r2SCAN+rVV10 gives the band of the Si-O stretch of OH bonded to Si (mixed with the bend of OH bonded to Si; motion of the slab's own bonds; 3 modes per cell) at the reacting site before the step O-H* + Mo(NtBu)2(NMe2)2 → O-Mo(NtBu)2(NMe2)* + HNMe2 on α-cristobalite SiO2(101) with 4.9 single silanols per nm² (1.6 nm² cell) a mean length of the stretching bonds of 1.630 Å, a Cartesian force constant between the bond's two atoms (along the bond) of 26.2 eV/Å² and a share of the named motion in the band of 52 %.